* h-BN in P63/mmc, O on N's site next to Si on B's site, at the measured lattice, charge -1, spin 1/2, about C1 symmetry, nucleus: N with 3 B at 1.42 to 1.52 Å, 3.12 Å from the atom with the most spin: DD-PBE0 on HSE06 geometries (remark: this charge is never the stable one) ¹⁴N isotropic hyperfine coupling constant 9.70 MHz, nitrogen-14 anisotropic hyperfine parameter (A∥ − a)/2 1.29 MHz, ¹⁴N quadrupole coupling constant e²qQ/h -0.64 MHz, net unpaired spin inside the atomic Voronoi polyhedron 0.028 electrons
* wurtzite AlN in P63mc, Ca on Al's site next to Sc on Al's site, charge 0, spin 1/2, about C1 symmetry, nucleus: N with 3 Al at 1.90 to 1.93 Å and 1 Ca at 2.23 Å, with the most spin: r2SCAN on HSE06 geometries (remark: in a test radical the isotropic part was over 25% off the all-electron value) ¹⁴N isotropic hyperfine coupling constant 41.9 MHz, nitrogen-14 anisotropic hyperfine parameter (A∥ − a)/2 33.4 MHz
* wurtzite GaN, Ga self-interstitial paired with Cd at the Ga position, charge +1, spin 1/2, about Cs symmetry, nucleus: N with 4 Ga at 1.94 to 1.95 Å, 5.01 Å from the atom with the most spin, mean of 2 alike: DD-PBE0 on HSE06 geometries (remark: this charge is never the stable one) ¹⁴N isotropic hyperfine coupling constant 4.44 MHz, nitrogen-14 anisotropic hyperfine parameter (A∥ − a)/2 0.42 MHz, ¹⁴N quadrupole coupling constant e²qQ/h 0.22 MHz, net unpaired spin inside the atomic Voronoi polyhedron 0.009 electrons